Crystal & Space group & System & Method & Remark & Result \\
\hline
amorphous HfO2 with 6.7 OH per nm² & - & HfI4 adsorbed, 1.19 nm² cell, gas at 10 Pa & transition-state theory on ωB97M-V//r²SCAN+rVV10 & not checked against measurements; one patch of a glass that a learned potential made & log10 θ$_{mol}$,eq (fractional, non-reactive) at 250 °C 0.0 \\
a-InZnO (In:Zn = 1:3) & - & Zn atom (bonded to 4 O; to 5 O without the defect; 2.92 Å from the defect) at interstitial H (charge -1; as H on metal; nearest metals Zn at 1.6 Å, Zn at 1.7 Å, Zn at 2.6 Å, Zn at 2.6 Å and Zn at 2.8 Å) & r2SCAN & not checked against measurements; a learned potential made the glass; usually not the lowest form at this charge; includes a lasting rearrangement of the glass; without the cell's charged background, about 0.2 eV higher per unit of positive charge; with the core hole its sign may differ & initial-state contribution to the Zn 1s binding energy shift from the average over Zn atoms in the defect-free film -0.07 eV; initial-state Zn 1s core-level binding energy shift relative to the same atom in the defect-free structure 0.14 eV \\
Si(111):H (1 H per top Si) + 2.6 HCl/nm² & - & recoil ejection of H from the surface, PKA: H with 1 H–Si bond to the surface, depth from topmost atom: 0.70 Å, direction: outward normal, cell: 1.15 nm², temperature: 0 K & RPBE on r²SCAN geometries & the same calculation in r2SCAN missed its lab check on differences between elements' cohesive energies & neutral H removal energy at frozen geometry 3.46 eV \\
cubic copper & Fm$\bar{3}$m, No. 225 & ledge along [1$\bar{1}$0] on the (110)-oriented surface, non-reconstructed (9 9 $\bar{1}$) vicinal slab, 1 ML step height, 16.1 Å terrace width & PBEsol & - & reduction in step energy per period due to relaxation -3 meV; number of extra broken bonds per step period relative to the terraces (3.03 Å cutoff) 0.0; periodicity L along the step direction 2.52 Å; ledge height 1.26 Å \\